## NaAgGa$_2$S$_4$ (#82), neutral S$_{Ag}$, 32-atom cell, from the pure elements
optPBE-vdW results
remark: doubtful: it includes the strain energy of another functional's geometry
energy of formation: 1.8 eV

## CaCu7O12 (Im-3), neutral N interstitial, 40-atom cell, from the pure elements
DFT-PBEsol results
energy of formation: 1.7 eV

## Ti3RhZn2 (P4mm), neutral Ti vacancy (next to 9 Ti and 5 Zn), 24-atom cell, from the pure elements
r2SCAN+SOC results
remark: doubtful: it includes the strain energy of another functional's geometry
energy of formation: 2.9 eV

## MoSTe (P-6m2), neutral S-on-Te antisite, 54-atom cell, from the pure elements
rVV10 results
energy of formation: -1.5 eV

## In$_6$AlSb$_7$ (#44), neutral V$_{In}$ (site 3 of 3), 28-atom cell, from the pure elements
PET-OMAD-S (machine-learned potential) results
energy of formation: 2.3 eV

## Ba2Pt8As (Cm), neutral Pt vacancy (next to 1 As and 7 Pt), 33-atom cell, from the pure elements
optB88-vdW results
remark: doubtful: it includes the strain energy of another functional's geometry
energy of formation: 1.5 eV

## ytterbium rhodium silicide (#139), neutral Si$_{Rh}$, 25-atom cell, from the pure elements
DFT-r2SCAN results
energy of formation: 2.7 eV

## SnSi6C2Ge5 (P1), neutral Si vacancy (site 2 of 6), 28-atom cell, from the pure elements
AM05 results
remark: doubtful: it includes the strain energy of another functional's geometry
energy of formation: 1.0 eV

## SrGa2B2O7 (Cmcm), neutral O vacancy (site 1 of 4), 48-atom cell, from the pure elements
SevenNet-l3i5 (machine-learned potential) results
energy of formation: 5.2 eV

## NiTeO$_4$ (#2), neutral O$_{i}$, 36-atom cell, from the pure elements
DFT-HSE06 results
remark: doubtful: it includes the strain energy of another functional's geometry
energy of formation: 3.1 eV

## Ti2VMo5N4 (Pmm2), neutral Ti vacancy (site 1 of 2), 24-atom cell, from the pure elements
DFT-HSE06 results
remark: doubtful: it includes the strain energy of another functional's geometry
energy of formation: 3.9 eV

## PtPdTeSe$_3$ (#7), neutral V$_{Se}$ (site 1 of 3), 24-atom cell, from the pure elements
optB88-vdW results
remark: doubtful: it includes the strain energy of another functional's geometry
energy of formation: 1.5 eV

## Ca3SiO5 (P63mc), neutral Si vacancy, 36-atom cell, from the pure elements
DFT-HSE06 results
energy of formation: 15.0 eV

## In$_5$AlAs$_6$ (#146), neutral Cu$_{i}$, 24-atom cell, from the pure elements
DFT-HSE06 results
remark: doubtful: it includes the strain energy of another functional's geometry
energy of formation: 1.8 eV

## Cu3In2 (P-3m1), neutral In vacancy, 45-atom cell, Cu-rich
MS1 results
remark: doubtful: it includes the strain energy of another functional's geometry
energy of formation: 1.2 eV

## Mn$_3$Ir (#221), neutral C$_{i}$, 32-atom cell, Mn-rich
AM05 results
remark: doubtful: it includes the strain energy of another functional's geometry
energy of formation: -1.2 eV

## CdHg$_5$Te$_6$ (#156), neutral Hg$_{Te}$ (site 3 of 6), 36-atom cell, from the pure elements
TM results
remark: doubtful: it includes the strain energy of another functional's geometry
energy of formation: 1.7 eV

## Li4ZnN2 (R-3m), neutral N vacancy, 28-atom cell, from the pure elements
DFT-PBEsol results
energy of formation: 2.1 eV

## MgZn$_7$S$_5$Se$_3$ (#8), neutral V$_{Zn}$ (site 1 of 7), 32-atom cell, from the pure elements
r2SCAN+D3(BJ) results
energy of formation: 4.1 eV

## Pb6SSe4Te (P1), neutral Te-on-Se antisite (site 4 of 4), 36-atom cell, from the pure elements
DFT-HSE06 results
remark: doubtful: it includes the strain energy of another functional's geometry
energy of formation: 0.5 eV

## Cd$_6$ZnS$_7$ (#119), neutral V$_{S}$ (site 3 of 4), 28-atom cell, from the pure elements
DFT-r2SCAN results
energy of formation: 2.9 eV

## Hf$_3$ZrCo$_4$ (#166), neutral V$_{Hf}$ (site 1 of 2), 32-atom cell, from the pure elements
TM results
remark: doubtful: it includes the strain energy of another functional's geometry
energy of formation: 3.6 eV

## VTiCN (R3m), neutral N vacancy (next to 3 Ti and 3 V), 32-atom cell, from the pure elements
DFT-r2SCAN results
energy of formation: 1.8 eV

## Nb2MoRu (P4/mmm), neutral Nb vacancy, 32-atom cell, from the pure elements
SOGGA results
remark: doubtful: it includes the strain energy of another functional's geometry
energy of formation: 4.2 eV